Computed values

Formula & Symmetry & System & Theory & Remark & Result \\
\hline
adsorbed Al(CH3)2Cl on RhAl(110) (mixed Al/Rh termination, CH2CHCH2 precoverage 3.0 nm⁻²) & - & 1.01 nm² surface supercell & optB88-vdW//rev-vdW-DF2 & the same calculation in rev-vdW-DF2 missed its lab check on clean surfaces & E_ads (negative if bound) -1.52 eV; adsorption energy relative to that on the clean surface (positive = destabilized) 0.04 eV \\
the reaction SiH2F2* → SiHF2* + H* on Si-terminated Mo5Si3(110) & - & - & r2SCAN+rVV10//rev-vdW-DF2 & not checked against measurements & ΔE_r (each adsorbed species calculated separately) -0.66 eV \\
amorphous Ga-Zn-O with Ga:Zn = 2:1 & - & O atom (bonded to 2 Ga and 1 Zn; 2.79 Å from the defect) at an O vacancy holding two H (charge 0; as two H on metals; the missing O was bonded to 3 Ga; nearest metals Ga at 1.8 Å, Ga at 2.1 Å, Ga at 2.2 Å, Zn at 3.4 Å and Ga at 3.5 Å) & LAK on r2SCAN geometries & such values missed their lab check; a learned potential made the glass & ¹⁷O quadrupolar coupling constant C_Q 3.97 MHz \\
the reaction Ni(CH2CHCH2)(Cp)* → Ni(CH2CHCH)(Cp)* + H* on Ni/Si-terminated NiSi(111) precovered with 7.8 Ni per nm² & - & 1.16 nm² cell & harmonic transition-state theory on r2SCAN+rVV10//rev-vdW-DF2 & the same calculation in rev-vdW-DF2 missed its lab check on clean surfaces' barriers; the barrier may be far too high, as the path may not begin at the reactant's lowest pose; may be too fast, as any rise to the separated fragments isn't counted & reactive sticking coefficient at 300 °C (log10) 0.0 \\
amorphous oxide with a metal composition of In:Ga:Zn = 1:4:1 & - & O atom (of a hydroxyl; neighbours Ga at 1.97 Å (which has 5 O), Ga at 2.03 Å (5 O); H at 0.976 Å; 0.98 Å from the defect) at interstitial H (charge +1; as a hydroxyl; nearest metals Ga at 2.5 Å, Ga at 2.5 Å, Ga at 2.7 Å, Ga at 2.7 Å and Ga at 2.8 Å) & r2SCAN with a full core hole & such values missed their lab check; a learned potential made the glass & O K-edge onset energy relative to that of the same atom in the defect-free cell 1.71 eV; O K-edge XANES centroid shift (same atom, with defect minus without) 0.64 eV \\
(methylcyclopentadienyl)trimethylplatinum on pristine rhodium (111) & - & coverage 1.01 × 10¹⁴ cm⁻², molecular state & r2SCAN+rVV10 & partly dissociated, with a bond stretched by over 18% & deformation energy of the substrate 0.32 eV \\
(100) LiF & - & ligand transfer F* + BF2Cl → Cl* + BF3, which hands Cl to a top Li atom (originally bonded to 5 F), surface unit cell of 1.18 nm² & r2SCAN+rVV10 & the saddle may be that of another motion & r(Cl-Li) at the TS, bond formed 2.53 Å; r(B-F) at the TS, bond formed 1.36 Å; boron-chlorine distance in the transition-state geometry, for the bond that breaks 3.66 Å; F–Li separation at the saddle point (shortest of 5 bonds broken in the reaction) 2.28 Å; length of the longest of 5 scissile F-Li bonds in the transition-state geometry 2.91 Å; lower bound on the barrier's imaginary frequency along the reaction coordinate at the transition state 107 cm^-1 \\
amorphous In-Ga-O with In:Ga = 1:1 & - & Ga atom (with a share of the trapped electrons; neighbours O at 1.85, 1.87 and 1.94 Å; nearest metal Ga at 2.45 Å; 1.4 Å from the defect) at an O vacancy (charge 0; the missing O was bonded to 3 Ga; nearest metals Ga at 1.4 Å, Ga at 1.9 Å, Ga at 2.3 Å, In at 3.4 Å and Ga at 3.7 Å) & DFT (r2SCAN) & such values missed their lab check; a learned potential made the glass & ⁷¹Ga NMR quadrupolar coupling parameter C_Q 14.0 MHz; asymmetry η_Q of the quadrupole coupling tensor 0.61 \\
bare Ir(111) & - & band of the antisymmetric N-H stretch of NH2 bonded to two Ir (2 modes per cell) at the reacting site after the step N2H4 → NH2* + NH2* (N2H4 dissociates at its N-N bond), 1.0 nm² cell & DFT (PBEsol) & such values missed their lab check in r2SCAN+rVV10; the product may have lower forms & intensity-weighted average harmonic wavenumber 3424 cm^-1 \\
gaseous Ta(NEt2) & - & name: (diethylamido)tantalum & G0W0@ωB97X-D3(BJ)//ωB97X-D3(BJ) & not checked against measurements & E_B of occupied level 7 (numbered from the HOMO, degenerate levels grouped) 12.5 eV; E_B of occupied level 8 (numbered from the HOMO, degenerate levels grouped) 12.9 eV; E_B of occupied level 9 (numbered from the HOMO, degenerate levels grouped) 13.3 eV; E_B of occupied level 10 (numbered from the HOMO, degenerate levels grouped) 13.7 eV; E_B of occupied level 11 (numbered from the HOMO, degenerate levels grouped) 14.5 eV; E_B of occupied level 12 (numbered from the HOMO, degenerate levels grouped) 16.3 eV \\
bixbyite In2O3 & Ia-3 & Te on O's site, net spin 0 μB at charge +6 and 1 μB at charge +5, in a metastable form at charge +6 & HISS & it has rearranged away from the named sites; a lower state was found; one charge is never the lowest (negative U); an unsure charge correction & offset ΔQ of the potential energy curve minima for charge states +6 and +5 7.46 amu^½ Å; maximum ionic displacement between the +6 and +5 charge states 0.67 Å \\
OsAl & Pm-3m, cubic & one Br atom captured by the Os monovacancy & r2SCAN+rVV10 on rescaled r2SCAN geometries & not checked against measurements; the small cell strains the interstitial, raising its energy & log10 of the vacancy-to-host-atom ratio at which half of the bromine is trapped at 100 °C -85.5; log10 of the vacancy-to-host-atom ratio at which half of the bromine is trapped at 400 °C -47.9; log10 of the vacancy-to-host-atom ratio at which half of the bromine is trapped at 800 °C -30.4 \\
N/RuAl(110) adlayer system with atomic N on the mixed Al/Ru termination & - & 1.01 nm² surface supercell & rev-vdW-DF2 & not checked against measurements; lies above a mixture of thinner and denser layers in rev-vdW-DF2 & average formation energy per adsorbate at a coverage of 8.9 nm⁻², relative to gas-phase N2 -0.32 eV; average formation energy per adsorbate at a coverage of 9.9 nm⁻², relative to gas-phase N2 -0.14 eV \\
ordered Hf0.5Zr0.5O2 & Pc, monoclinic & complex of oxygen-site fluorine and oxygen-site fluorine, polar orthorhombic phase, Hf and Zr in alternate (001) planes, charge +1, spin 1/2, on the O site with 1 Hf and 2 Zr at a mean 2.11 Å and the O site with 2 Hf and 1 Zr at a mean 2.11 Å, about C1 symmetry, nucleus: Zr with 5 O at 2.13 to 2.22 Å and 2 F at 2.18 to 2.33 Å, with the most spin & r2SCAN on HSE06 geometries & not checked against measurements; this charge is never the stable one; the sign means little, as η is near 1 & ⁹¹Zr nuclear quadrupole coupling constant (NQCC) 45.1 MHz \\
pristine Cu2O(111) & - & C atom (in CH3O3S; bonded to 3 H and S) of reacted MeSO3H (split into CH3O3S (on Cu) and H (on O)), surface concentration Γ = 0.81 nm⁻² & HSE06 ΔSCF on r2SCAN+rVV10 geometries & not checked against measurements; another termination may be more stable; the surface is metastable, as it has a lower form; includes a rearrangement of the slab; other products may be lower; less sure, as electrons probably drifted into a level that the hole pulls down & C 1s CLS (ref.: C bonded to 3 H and S in MeSO3H gas) -1.23 eV \\
a shorted capacitor of polar (Pca21) ZrO2 (001) between W(110) electrodes & - & 8 cation planes thick, bcc W strained to fit the film, abrupt single-domain model, polarization counted from cubic fluorite, with 1/2 F added for each outermost cation at its top interface, polarized away from the top interface & PBEsol on r2SCAN+rVV10 geometries & not checked against measurements; includes any change in the interface's reconstruction & energy change from the stoichiometric interface (relative to F2 at 0 K, uncorrected) -3.68 eV per F added \\
monoclinic HfO2 & P21/c & Ta on Hf's site next to interstitial H, charge -1, spin 1/2, about C1 symmetry, nucleus: Ta with 1 H at 1.79 Å and 7 O at 2.07 to 2.31 Å, part of the defect and with the most spin & r2SCAN on HSE06 geometries & transition-metal guests' couplings missed their lab check; the orbital term is left out, and may be large; the isotropic part lacks core polarization; in a test radical the isotropic part was over 25% off the all-electron value & dipolar hyperfine coupling constant of ¹⁸¹Ta (T in A∥ = a_iso + 2T) -57.7 MHz \\
transition state of the gas-phase protolysis Ru(C2H5)Cp(CO)2 + HBr → RuCpBr(CO)2 + C2H6 & - & step 2 of 2 along the singlet reaction coordinate & ωB97X-D3(BJ) & - & length of the Ru–C bond that is cleaved in the reaction 2.78 Å; MBO of the Ru–C bond that breaks in the reaction 0.20; length of the H–Br bond that is cleaved in the reaction 2.66 Å; MBO of the H–Br bond that breaks in the reaction 0.04; distance between the Ru and Br atoms that become bonded in the reaction 3.30 Å; Mayer bond order of the new Ru–Br bond made by the reaction 0.23 \\
amorphous Ga-Zn-O with Ga:Zn = 1:5 & - & Zn atom (bonded to 4 O at 1.94 to 2.15 Å), melt-quench model no. 3, without defects & DFT (r2SCAN) & such values missed their lab check; a learned potential made the glass & ⁶⁷Zn quadrupole coupling C_Q (eQV_zz/h) 16.9 MHz; asymmetry η_Q of the quadrupole coupling tensor 0.82 \\
B diffusing along the (11-24)[1-100] STGB of hcp Ru & - & - & DFT (PBEsol) & the same calculation in r2SCAN missed its lab check & diffusion activation energy along [1-100], including any defect formation 2.75 eV; diffusion activation energy along [22-4-3], including any defect formation 2.21 eV; minimum activation energy over directions, referenced to bulk diffusion 0.40 eV; Q_gb − Q_v + E_seg (minimum over directions, E_seg < 0 for segregation) -2.12 eV \\
GaP & - & gallium-site potassium & r2SCAN with HSE06 band edges & not converged with the cell's size & (0/-) charge transition level above the VBM 0.80 eV; (0/-) charge transition level below the CBM 1.46 eV \\
cubic diamond (C) & - & complex of nitrogen at a substitutional site and aluminum at a substitutional site, charge -2, atom: Al with 1 N at 1.68 Å and 3 C at 1.78 to 1.87 Å, part of the defect & PBEsol ΔSCF on r2SCAN geometries & such values missed their lab check, which had only other elements; one k-point can split like atoms by about 0.3 eV & Al 2p binding energy minus that of aluminum substituting for carbon in charge state -1 -0.46 eV \\
transition state 3 of Si-N scission in the silicon nitride model cluster Si(NH2)3-NH2 by F⁻ in water & - & 6 further explicit waters, etchant at 1 mol/L, associative path; at this point: Si-N breaks & ωB97M-V/SMD//B3LYP-D4 & - & Si(central)–N(leaving) Wiberg index 0.09; charge of the central Si in Knizia's intrinsic atomic orbital scheme 1.84 e; leaving N atom charge (IAO) -0.86 e \\
rutile GeO2 & P42/mnm, tetragonal & germanium-site gallium, charge 0, spin 1/2, about Cs symmetry, nucleus: Ge with 6 O at 1.83 to 2.00 Å, 2.0 Å from the atom with the most spin & DD-PBE0 on HSE06 geometries & the isotropic part lacks core polarization & isotropic hyperfine coupling A_iso of the ⁷³Ge nucleus 5.82 MHz; ⁷³Ge axial hyperfine parameter b (defined by A∥ = a + 2b) 0.18 MHz \\